HSE06 gives CaLaIr2 in Fm-3m a density of states within about 0.2 eV of the Fermi level of 0.402 states/eV per atom and a mean Fermi velocity of 8.503 10⁵ m/s.
PBEsol gives Y2Zn6Mg in P-3m1 a density of states within about 0.2 eV of the Fermi level of 0.689 states/eV per atom, an elastic constant C11 of 90.82 GPa, an elastic constant C12 of 59.06 GPa, an elastic constant C13 of 63.79 GPa, an elastic constant C33 of 107.5 GPa and an elastic constant C44 of 23.66 GPa.
HSE06 gives HgIn$_4$As$_4$S in R3m (lattice fixed to that of HgIn$_4$P$_4$S) a calculated smallest direct gap of 0.657 eV.
HSE06 gives Cu$_2$Al$_3$ in P$\bar{3}$m1 a volume of 15 Å³/atom.
HSE06 predicts that L12 Fe$_3$Pt (under biaxial strain of +3% in the (111) plane, other dimensions fixed) has a calculated band gap of 0.0 eV.
BEEF-vdW gives BaLaNi2Ru2Ge4 in C222 a volume of 20 Å³/atom.
PBEsol gives In$_2$BP$_3$ in I$\bar{4}$m2 a bulk modulus of 86 GPa.
r2SCAN+D3(BJ) gives Al$_4$S$_4$BrClI$_2$ in P1 a lowest optical phonon at the zone centre (negative if imaginary) of 34.38 cm⁻¹.
HSE06 gives TiPtCu$_4$ in F$\bar{4}$3m (shear strain of +1.5% between the [110] and [001] directions) a calculated band gap of 0.0 eV.
PET-OMat-S (machine-learned potential) predicts that Ta$_4$CoSi in I422 (-0.8% strain applied along the [110] axis) has an energy relative to the unstrained cell of 0.781 meV/atom and a uniaxial stress, positive in tension of -1.965 GPa.
HSE06 gives La$_2$Ag$_2$O$_5$ in C2/m a volume of 15 Å³/atom.
HSE06 gives Ba2AgAuO4 in C2/m (remark: without LO-TO splitting) a top optical phonon of 609 cm-1.